Computed values

ordered Cd₀.₂₅Zn₀.₇₅S (R3m, no. 160) (at 1.5 GPa) was studied in r2SCAN, where its static dielectric constant equals 9.

Within PBEsol+DMFT, CrIr₃ (Pm3̄m, no. 221) is found to have a highest long-lived on-site d-electron moment in the paramagnetic (PM) phase of 1.094 μ_B, a largest equal-time local magnetic moment of any d shell of 2.305 μ_B and an effective mass enhancement of 1.779.